amorphous multicomponent oxide with In, Ga and Zn cations in a mole ratio of 3:1:2, O atom (bonded to 3 In and 1 Zn; 3.64 Å from the defect) at an O vacancy (charge +2; the missing O was bonded to 1 In, 1 Ga and 1 Zn; nearest metals Zn at 1.8 Å, Ga at 2.0 Å, In at 2.6 Å, In at 3.3 Å and In at 3.4 Å) by LAK on r2SCAN geometries (remark: such values missed their lab check; a learned potential made the glass; the structure isn't a minimum in HSE06) => quadrupole coupling C_Q of ¹⁷O 1.49 MHz
amorphous multicomponent oxide with In, Ga and Zn cations in a mole ratio of 1:3:2, O atom (bonded to 1 In, 1 Ga and 1 Zn; 2.77 Å from the defect) at an O vacancy with one H 3.9 Å away (charge -1; as H on metal; the missing O was bonded to 1 Ga and 3 Zn; the metals nearest to the vacant site are Ga at 1.6 Å, Zn at 1.6 Å, Ga at 2.0 Å, Ga at 3.2 Å and Ga at 3.3 Å) by HSE06 on r2SCAN geometries (remark: such values missed their lab check; a learned potential made the glass; it may ionize in a larger cell; metals trap two of the electrons, and in HSE06 such forms are almost never as stable as charge +1) => quadrupole coupling C_Q of ¹⁷O 4.24 MHz
amorphous multicomponent oxide with In, Ga and Zn cations in a mole ratio of 3:1:1, O atom (bonded to 2 In and 2 Zn at 1.93 to 2.16 Å), quenched structure 8, no defects by r2SCAN with semicore states (remark: such values missed their lab check; a learned potential made the glass) => quadrupole coupling C_Q of ¹⁷O 2.27 MHz
amorphous Ga-Zn-O with Ga:Zn = 1:2, O atom (bonded to 2 Ga and 1 Zn at 1.84 to 2.02 Å), quenched structure 6, no defects by LAK on r2SCAN geometries (remark: such values missed their lab check; a learned potential made the glass) => quadrupole coupling C_Q of ¹⁷O 4.03 MHz
amorphous multicomponent oxide with In, Ga and Zn cations in a mole ratio of 1:3:6, O atom (bonded to 2 Ga and 1 Zn; 2.90 Å from the defect) at an O vacancy holding one H (charge -1; as H on metal; the missing O was bonded to 1 Ga and 3 Zn; nearest metals Zn at 1.5 Å, Ga at 1.7 Å, Zn at 2.0 Å, Zn at 2.3 Å and Ga at 3.4 Å) by HSE06 on r2SCAN geometries (remark: such values missed their lab check; a learned potential made the glass; metals trap two of the electrons, and in HSE06 such forms are almost never as stable as charge +1) => quadrupole coupling C_Q of ¹⁷O 6.11 MHz
amorphous Ga-Zn-O with Ga:Zn = 5:1, O atom (bonded to 2 Ga and 1 Zn; 2.86 Å from the defect) at interstitial H (charge -1; as a hydroxyl; nearest metals Ga at 2.3 Å, Ga at 2.4 Å, Ga at 2.4 Å, Zn at 2.7 Å and Ga at 3.1 Å) by HSE06 on r2SCAN geometries (remark: such values missed their lab check; a learned potential made the glass; metals trap two of the electrons; includes a lasting rearrangement of the glass) => quadrupole coupling C_Q of ¹⁷O 5.51 MHz
amorphous In-Ga-O with In:Ga = 2:1, O atom (bonded to 4 In; 3.06 Å from the defect) at interstitial H (charge -1; as a hydroxyl; nearest metals In at 2.6 Å, In at 2.6 Å, In at 2.8 Å, In at 2.9 Å and In at 3.3 Å) by HSE06 on r2SCAN geometries (remark: such values missed their lab check; a learned potential made the glass; metals trap two of the electrons, and in HSE06 such forms are almost never as stable as charge +1; the sign means little, as η is near 1) => quadrupole coupling C_Q of ¹⁷O 2.88 MHz
amorphous multicomponent oxide with In, Ga and Zn cations in a mole ratio of 3:2:1, O atom (bonded to 2 In and 2 Ga; 3.35 Å from the defect) at an O vacancy (charge +2; the missing O was bonded to 1 In, 1 Ga and 2 Zn; nearest metals In at 2.2 Å, Zn at 2.3 Å, Ga at 2.5 Å, Zn at 2.6 Å and In at 3.6 Å) by HSE06 on r2SCAN geometries (remark: such values missed their lab check; a learned potential made the glass; includes a lasting rearrangement of the glass) => quadrupole coupling C_Q of ¹⁷O 3.20 MHz